Calculated properties

Within HSE06@PBE, In2AlP3 (100) in I-4m2, tetragonal (film 8.1 angstroms in thickness) is found to have an electron affinity (EA) of 3.82 eV.
Within RPBE, Sc4AlN5 (010) in Immm, orthorhombic (film 4.4 angstroms in thickness) is found to have an electron affinity (EA) of 2.32 eV.
Within LDA, rutile-type SiO2 (100) (film 12.7 angstroms in thickness) is found to have an electron affinity (EA) of 4.17 eV. Measurements on SiO2 (amorphous) find an electron affinity of 0.9 eV (298 K).
Within PBEsol, SnO2 (0001) in P3221, trigonal (film 10.6 angstroms in thickness) is found to have an electron affinity (EA) of 5.77 eV. In experiments on SnO2 (P42/mnm), the electron affinity is 4.45 eV.
Within HSEsol, the (11-20) surface of RbPb2AsBr2 in P-6m2 (6.4 Å film) is found to have an electron affinity (EA) of 3.82 eV.
ZnSiN2 (11-20) in R3m, rhombohedral (film 9.2 angstroms in thickness) was studied in PBEsol, where its electron affinity (EA) equals 4.28 eV.
Within HSE06@PBE, wurtzite CdS (11-20) (film 12.6 angstroms in thickness) is found to have an electron affinity (EA) of 4.27 eV. Measurements on CdS (P63mc) find an electron affinity of 4.5 eV (n-type).
Within HSE06@PBE, Ga2PAs (100) in Pmn21, orthorhombic (film 4.0 angstroms in thickness) is found to have an electron affinity (EA) of 3.47 eV.
Within PBEsol, InGaAl2P4 (010) in Cm, monoclinic (film 9.9 angstroms in thickness) is found to have an electron affinity (EA) of 4.38 eV.
Within PBE, cubic InN (110) (film 5.4 angstroms in thickness) is found to have an electron affinity (EA) of 4.55 eV. Experiment gives InN (P63mc) an electron affinity of 5.8 eV (approximate value).
A 2D sheet of SnPtTeSSe2 was studied in HSE06 (remark: doubtful), where its electron affinity (EA) equals 4.28 eV.
Within r²SCAN, norsethite BaMgC2O6 (11-20) in R-3m, rhombohedral (film 10.2 angstroms in thickness) is found to have an electron affinity (EA) of 2.39 eV.
Within LDA, a sheet of NbS2Br2 in P-1 (2 layers) is found to have an electron affinity (EA) of 4.21 eV.
Within WC, SnGeS2 (010) in Cm, monoclinic (film 7.7 angstroms in thickness) is found to have an electron affinity (EA) of 3.75 eV.
The (10-10) surface of wurtzite BP in P63mc (8.3 Å film) was studied in PBE, where its electron affinity (EA) equals 4.47 eV.
Within HSE03, the (110) surface of zinc-blende InSb in F-43m (4.7 Å film) is found to have an electron affinity (EA) of 3.61 eV. In the lab, the (110) surface of InSb (F-43m) shows an electron affinity of 4.59 eV (single crystal, (110) face, photoelectric threshold minus gap).
Within RPBE+D3, wurtzite GaAs (10-10) in P63mc, hexagonal (film 10.3 angstroms in thickness) is found to have an electron affinity (EA) of 3.57 eV. In the lab, GaAs (cubic, F-43m) shows an electron affinity of 4.07 eV.
Within rev-vdW-DF2, a 2D sheet of PbSnO2 in Pmma, orthorhombic (1L) is found to have an electron affinity (EA) of 2.43 eV.
Pb2SeTe (11-20) in R-3m, rhombohedral (film 4.4 angstroms in thickness) was studied in PBEsol, where its electron affinity (EA) equals 3.52 eV.
2H-Ge (11-20) (H-passivated thin film, t = 4.1 Å) was studied in RPBE, where its electron affinity (EA) equals 2.39 eV.
Within HSE06@PBE, the (010) surface of SiGe in Ama2 (11.1 Å film, hydrogen-capped) is found to have an electron affinity (EA) of 3.35 eV.
A 2D sheet of BN in P-6m2, hexagonal (2L) was studied in LDA (remark: doubtful), where its electron affinity (EA) equals 1.81 eV. As measured, BN (cubic, F-43m) has an electron affinity of -0.3 eV.
A sheet of GeBiSbTe4 in R3m (2 layers) was studied in LAK (remark: doubtful), where its electron affinity (EA) equals 5.09 eV.
Ga3As2Sb (010) in Imm2, orthorhombic (film 12.3 angstroms in thickness) was studied in BLYP+D3(BJ), where its electron affinity (EA) equals 3.53 eV.
Within r²SCAN, vacancy-ordered double perovskite Rb2PdCl6 (111) in Fm-3m, cubic (film 22.8 angstroms in thickness) is found to have an electron affinity (EA) of 5.50 eV.
The (001) surface of reidite (ZrSiO4) (film 5.3 angstroms in thickness) was studied in PBE, where its electron affinity (EA) equals 3.25 eV.
Within HSE06@PBE, the (110) surface of clausthalite (PbSe) (film 8.7 angstroms in thickness) is found to have an electron affinity (EA) of 3.41 eV. Measurements on PbSe (Fm-3m) find an electron affinity of 4.2 eV.
In2CS (11-20) in P3m1, trigonal (film 3.8 angstroms in thickness) was studied in PBE, where its electron affinity (EA) equals 3.80 eV.
Within LDA, Mg2CdZn2Te5 (010) in Imm2, orthorhombic (film 6.7 angstroms in thickness) is found to have an electron affinity (EA) of 3.64 eV.
CdZn2S2Se (11-20) in P3m1, trigonal (film 7.9 angstroms in thickness) was studied in r²SCAN, where its electron affinity (EA) equals 3.77 eV.
Hg2ZnS2Se (11-20) in P3m1, trigonal (film 6.2 angstroms in thickness) was studied in HSE06+D4, where its electron affinity (EA) equals 4.25 eV.
A 2D sheet of Sb4Se3Te3 in Cm, monoclinic (1L) was studied in r²SCAN (remark: doubtful), where its electron affinity (EA) equals 4.48 eV.